Simulation summary

Si dangling bond (backed by three Si) with added CH3 near the interface of SiO2 on Si0.75Ge0.25(001) strained to Si, 0.8 Å into the Si0.75Ge0.25 from interface 2 by HISS (remark: one site in one model; shallow levels aren't counted; a lower structure may be missing; its depth differs with its charge) -> q (E_VBM ≤ EF ≤ E_CBM, Si₀.₇₅Ge₀.₂₅) 0.00 e
tetragonal Al₃Ru₂ [I4/mmm], Ir substituting for Ru by r2SCAN meta-GGA -> Ir Bader charge -3.32 e, atomic magnetic moment of iridium 0 μB, relaxation volume 0.2 Å³, shortest Ir-Al interatomic distance 2.53 Å, shortest Ir-Ru interatomic distance 3.02 Å
rearranged configuration of F- and NH-bearing amorphous Si₃N₄, one impact of a neutral 25 eV Ne atom, incident along the normal, on a line that passes 1.77 Å from H 0.7 Å above the top and 1.30 Å from N at the top, slab at 0 K, depths below the host's highest atom, negative above it by r²SCAN molecular dynamics (remark: one trajectory, not a mean; a learned potential made the glass) -> projectile depth at 0.8 fs -2.82 Å, projectile depth at 5 fs -2.17 Å, projectile depth at 9.3 fs -1.52 Å, projectile depth at 13.7 fs -0.88 Å, projectile depth at 18.6 fs -0.25 Å, projectile depth at 23.5 fs 0.20 Å
Si(100)-(2×1) slab fully H-capped at the dimers, one H per dimer atom, etch step (*Si)2SiI2 + I(g) → (*Si)SiI3 + *Si• (I• breaking the Si-Si back bond; once the site has reacted with 1 HI), 1.18 nm² cell by r²SCAN+rVV10 (remark: this method missed its lab check on barriers; a barrierless path may exist; a structure isn't fully relaxed; its electronic state is in doubt; semilocal DFT tends to lower or remove radicals' barriers; without the halogen atom's spin-orbit coupling) -> TS energy relative to separated reactants -0.36 eV
reaction Ni(EtCp)2* → Ni(cyclo[C(CHCH3)CHCHCHCH])(EtCp)* + H* on Al/Ni-terminated NiAl(110) by harmonic transition-state theory on optB88-vdW//rev-vdW-DF2 (remark: the same calculation in rev-vdW-DF2 missed its lab check on barriers; an adsorbate's ring lies on the surface, and has nearly left its metal) -> log10 of the reverse reaction rate per site in s⁻¹ at unit coverages and 300 °C 4.3
zinc-blende ZnSe [F-43m], Au on Zn's site, net spin 2 μB at charge +1 and 1 μB at charge 0 by HSE06 + one-dimensional multiphonon theory (remark: from an extrapolated curve; near or past the s-wave limit, so it only shows fast capture; such values missed their lab check badly, and real capture can be far faster) -> direct multiphonon-emission cross section for valence-band hole capture at 300 K, q = 0 2.5e-14 cm², direct multiphonon-emission cross section for valence-band hole capture at 150 K, q = 0 4.2e-14 cm², direct multiphonon-emission cross section for valence-band hole capture at 450 K, q = 0 1.8e-14 cm², hole capture coefficient Cp at 300 K by direct multiphonon capture, initial charge state 0 3e-07 cm³/s, Ea of the hole-capture cross-section σp(T) around 300 K (initial charge state q = 0) -0.02 eV
solid Ir2(cod)2Cl2, molecular crystal, space group Pbca, 8 formula units per primitive cell by rev-vdW-DF2 -> average Ir–Cl bond length 2.409 Å, average Ir–C bond length 2.112 Å, mean Ir···Ir distance of bridged pairs 2.892 Å, shortest intermolecular H···H distance 2.01 Å, intermolecular d_min(Cl···H) 2.76 Å, intermolecular d_min(Cl···C) 3.38 Å
cubic Mo₃Si [Pm-3n], chlorine trapped by the silicon vacancy, Cl next to 12 Mo, including the vacancy's formation, Cl taken from Cl2 gas, removed Si referred to the pure element by PBEsol on rescaled r²SCAN geometries (remark: not checked against measurements) -> E_sol (no ZPE) 4.83 eV, energy of dissolution (r2SCAN ZPVE included) 4.84 eV
gas-phase dissociative electron attachment e⁻ + AsMe2(NHtBu) → AsMe(NHtBu)⁻ + CH3 by r²SCAN-D4//ωB97X-D3(BJ) (remark: not checked against measurements) -> thermochemical onset at 0 K 1.76 eV
HfO₄Zr [Pc], pair made of Y substituting for Hf and Al substituting for Hf, polar orthorhombic phase, Hf and Zr in alternate (001) planes, charge -2, atom: Y with 7 O at 2.16 to 2.45 Å, part of the defect by HSE06 ΔSCF on r²SCAN geometries (remark: such values missed their lab check, which had only other elements) -> Y 3d core-level shift with respect to Y_Hf in the -1 charge state -0.04 eV
clean hexagonal La₂O₃(0001) surface after substitution of 1.7 O nm⁻² by 2 Cl each, 1.20 nm² cell by RPBE//r²SCAN+rVV10 -> shift of the vacuum level from the unmodified surface, relative to the potential deep in the slab 1.24 eV
heavily sulfur-doped GaSb (F-43m, 1.1×10²¹ dopant atoms/cm³ on 6.25% of the antimony sites), periodic array of neutral dopants, at the undoped r2SCAN+rVV10 lattice, no spin-orbit coupling by r2SCAN meta-GGA (remark: not checked against measurements) -> spectral weight retained by the unfolded band at EF 51 %, relative S weight in the band's Fermi-surface states 7.9 %, host band weight on the substitution site before doping (at the Fermi surface) 3.3 %
hexagonal OZn [P6₃mc], wurtzite structure, in tension along [2-1-13], other stresses relaxed by HSE06 on r²SCAN geometries (remark: on a coarse k-mesh that may miss the band edges) -> band gap at the r2SCAN maximum stress 1.98 eV
oxidative attack of aqueous HO₂⁻ on the Si–Ge bond of the Si(OH)₃–Ge(SiH₃)₃ cluster model of SiGe, 3 further explicit waters, etchant at 1 mol/L, an alternative to the lowest path found, multistep oxidation by PBE0-D3(BJ)/SMD//B3LYP-D4 (remark: this method missed its lab check; ωB97M-V's barriers for Ge and SiGe are far above those from measured etch rates) -> effective activation Gibbs energy at 25 °C (maximum rise above the lowest preceding minimum, reactants included) 49.4 kJ mol⁻¹
Sn(OH)₃–OSn(OH)₃ + H₃O⁺(aq) (Sn–O acid hydrolysis, SnO₂ cluster model), 3 further explicit waters, etchant at 1 mol/L, hydrolysis by LC-ωPBE-D3(BJ)/SMD//B3LYP-D4 (remark: this method missed its lab check; includes the metal's uptake of water; the metal may hold too few waters; forms with a further bridge, which can be much lower, were left out) -> Gibbs free energy of association of the separated reactants into the reactant complex at 25 °C -86.1 kJ mol⁻¹, ΔGTS relative to the free reactants for Sn–O bond scission at 25 °C -38.7 kJ mol⁻¹
intermediate no. 3 in the aqueous HF reaction that cleaves the Si-N bond of SiF₃-NHSi(CH₃)₃, a SiCN cluster model, 3 further explicit waters, etchant at 1 mol/L, associative path; at this point: adduct by ωB97M-V/SMD//B3LYP-D4 -> Wiberg bond order between the central Si and the leaving N 0.46, IAO-derived charge of the silicon center 1.97 e, net atomic charge of the leaving N from IAO population analysis -0.92 e, Wiberg bond index of the newly formed Si–O bond 0.40
the gas-phase dissociation InCl2(hmds) → InCl2 + hmds, hmds: bis(trimethylsilyl)amido by r²SCAN-D4//ωB97X-D3(BJ) (remark: not checked against measurements) -> energy required to break the bond at T = 0 K 3.06 eV
amorphous gallium zinc oxide with an atomic Ga:Zn ratio of 1:2, O atom (neighbours Ga at 1.87 Å (which has 4 O), Zn at 1.97 Å (4 O), Zn at 2.03 Å (4 O), Zn at 2.43 Å (5 O); 2.29 Å from the defect) at an O vacancy (charge +2; the missing O was bonded to 1 Ga and 2 Zn; nearest metals Zn at 2.0 Å, Ga at 2.0 Å, Zn at 2.2 Å, Ga at 3.2 Å and Zn at 3.2 Å) by r2SCAN meta-GGA (remark: not checked against measurements; a learned potential made the glass; includes a lasting rearrangement of the glass; without the cell's charged background, about 0.2 eV higher per unit of positive charge; with the core hole its sign may differ) -> initial-state contribution to the O 1s binding energy shift from the average over O atoms in the defect-free film 0.28 eV, O 1s binding energy shift in the initial-state approximation, relative to the same atom without the defect 0.62 eV
zinc blende GeSi, pair made of a vacancy on the Ge sublattice and a vacancy on the Ge sublattice, an ordered alloy, net spin 0 μB at charge 0 and 1 μB at charge -1 by DD-r²SCAN (remark: the same atoms are lower as another defect; the spin is unsure; may be a broken-symmetry spin state; other motions may carry the capture; such barriers missed their lab check, and real ones can be far lower) -> Eb (Marcus), electron capture, q = 0 0.36 eV
monoclinic HfO2 [P21/c], W on Hf's site next to a vacancy of O, on the O site with 3 Hf neighbours at a mean 2.08 Å, net spin 3 μB at charge -1 and 2 μB at charge -2 by HISS (remark: the spin is unsure; the carrier changes its orbital on the way; such barriers missed their lab check, and real ones can be far lower) -> Eb (Marcus), electron capture, q = -1 0.01 eV
beta-Ga2O3 [C2/m], Al on Ga's site next to a vacancy of O, on the Ga site with 6 O neighbours at a mean 2.00 Å and the O site with 3 Ga neighbours at a mean 1.87 Å, net spin 1 μB at charge +1 and 0 μB at charge 0, in a metastable form at charge +1 by DD-r²SCAN (remark: one charge is never the lowest (negative U); the pair isn't bound at some charges; such values missed their lab check) -> classical (Franck-Condon) emission energy for radiative electron capture at charge +1 1.21 eV, vertical photoionization energy for electron emission from charge state 0 4.10 eV
one nitrogen atom introduced into the amorphous W₃₆Si₁₄N₅₀ structure, in one cell, at the highest saddle of the easiest endless path, with nearby atoms W 1.86, W 1.99, W 2.10, W 2.23 Å away, without zero-point energy by r2SCAN meta-GGA (remark: not checked against measurements; one hop may have a higher saddle; exchange with the host's own atoms wasn't searched, and may be easier; for H in metallic glasses such barriers are mostly above the measured ones; a learned potential made the glass) -> energy barrier to permeation per permeating atom measured from gas-phase N₂ 1.54 eV, activation energy for diffusion 3.00 eV
SiO₂ (amorphous, surface OH: 4.1 nm⁻²), band of the twist of CH2 bonded to C and Si (mixed with the rock of CH3 bonded to C; the higher in wavenumber of 2 such; one mode per cell) at the reacting site after the step O-H* + O-Si(nPr)Cl2* → (O)2Si(nPr)Cl* + HCl (earlier: Si(nPr)Cl3 binds at O-H and loses Cl as HCl), 1.5 nm² cell by DFT (PBEsol) (remark: not checked against measurements; one small patch, and a learned potential made the glass; the product may have lower forms; rough, from few k-points) -> IR intensity per cell summed over both in-plane directions 0.3 km/mol
cubic Ir [Fm-3m], step kink (step edge ∥ [011]) on the (100) surface, unreconstructed, from the vicinal (29 -5 3) surface with kinks 10.8 Å apart and terraces 9.8 Å wide by DFT (PBEsol) (remark: the same calculation in r2SCAN+rVV10 missed its lab check) -> kink formation energy Ek 302 meV, mean thermal kink spacing x0 (independent-kink estimate, 25 °C) 17000 nm, mean thermal kink spacing x0 (independent-kink estimate, 200 °C) 220 nm, mean thermal kink spacing x0 (independent-kink estimate, 400 °C) 25 nm
gaseous SiH, name: silylidyne radical by binary-encounter-Bethe (BEB) theory on G0W0 levels//ωB97X-D3(BJ) (remark: not checked against measurements) -> total ionisation cross section σ_ion for 50 eV electrons 4.90 Å², total ionisation cross section σ_ion for 70 eV electrons 4.66 Å², total ionisation cross section σ_ion for 100 eV electrons 4.14 Å², total ionisation cross section σ_ion for 200 eV electrons 2.89 Å², total ionisation cross section σ_ion for 500 eV electrons 1.54 Å², total ionisation cross section σ_ion for 1000 eV electrons 0.896 Å²
H loss from adsorbed SiH₃Cl to give SiH₂Cl* and H* on Ni/Si-terminated NiSi(111) with 7.8 atoms/nm² of predeposited Ni, 1.16 nm² cell by RPBE//rev-vdW-DF2 (remark: an adsorbed state may be short-lived; it may split as it lands; the saddle is mainly another motion than the bond's breaking) -> ETS − EIS, with the adsorbed reactant as initial state 0.00 eV
hexagonal wurtzite Al₀.₆₇Sc₀.₃₃N with a cation-site Hf fraction of 4.17% and an anion-site C fraction of 4.17%, stress-free, one quasi-random Al30Sc16Hf2C2N46 cell, uniform polarization reversal through the layered hexagonal structure by r²SCAN+rVV10 (remark: this method missed its lab check; real films switch at far lower fields) -> intrinsic coercive field from the maximum slope of the switching path, forward 11.4 MV/cm, intrinsic coercive field from the maximum slope of the switching path, backward 10.5 MV/cm
initial intermediate of aqueous acid hydrolysis with H₃O⁺ of the Ge-O bond in Ge(OH)₃-OGe(OH)₃, a cluster model for GeO₂, 6 further explicit waters, etchant at 1 mol/L, associative path; at this point: adduct by B3LYP-D4/C-PCM -> Ge(central)–O(leaving) bond length 1.781 Å
the gas-phase dissociative ionization e⁻ + Ni(OH)(iPr-amd) → Ni(OH)⁺ + iPr-amd + 2 e⁻, iPr-amd: N,N'-diisopropylacetamidinato by r²SCAN-D4//ωB97X-D3(BJ) (remark: not checked against measurements) -> thermochemical onset at 0 K 12.19 eV
a single Cl adatom on Cu(110) by r²SCAN+rVV10 (remark: not checked against measurements) -> adatom adsorption energy E_ads (gas-phase atom as zero, negative if bound) -3.772 eV
monoclinic O₂Zr [P2₁/c], pair made of Cl substituting for O and Ca substituting for Zr, charge -2, spin 1/2, on the O site with 3 Zr at a mean 2.09 Å, about C1 symmetry by PBEsol on HSE06 geometries -> total calcium spin population 0.00 electrons, total chlorine spin population 0.01 electrons, total oxygen spin population 0.30 electrons, total zirconium spin population 0.69 electrons
amorphous indium zinc oxide with an atomic In:Zn ratio of 2:1, O atom (of a hydroxyl; neighbours Zn at 1.96 Å (which has 4 O), In at 2.30 Å (6 O), In at 2.30 Å (5 O); H at 0.975 Å; 0.98 Å from the defect) at interstitial H (charge +1; as a hydroxyl; nearest metals In at 2.6 Å, Zn at 2.6 Å, In at 2.7 Å, In at 2.7 Å and In at 3.0 Å), 1 eV broadening, energy scale calibrated to ZnO's measured peak by r²SCAN with half a core hole (remark: not checked against measurements; a learned potential made the glass; includes a lasting rearrangement of the glass) -> O K-edge absorption cross section at the 1st of 4 peaks 1.19 Mb, O K-edge absorption cross section at the 2nd of 4 peaks 0.89 Mb, peak absorption cross section σ_peak at the oxygen K edge (3rd peak out of 4) 0.83 Mb, σ_peak (O K-edge, peak 4 of 4) 0.56 Mb